Calculated properties

GaBiK2F6 (space group P2/m)
functional: HSE06
calculated min. direct gap: 0.66 eV

FeCaF6 (space group P-1)
functional: r²SCAN+U
density ρ: 3.14 g/cc